Simulation summary

When the aqueous [Sr(OH)(H2O)7]⁺ ion (eight-coordinate square antiprism, spin singlet) is calculated with B3LYP-D4/C-PCM with 12 explicit outer waters, the average Sr–OH₂ bond length is 2.676 Å, the mean Sr–OH bond distance is 2.623 Å, the average number of solute–outer water hydrogen bonds with the solute as donor is 11.7 and the average number of H-bonds accepted from outer-shell waters is 7.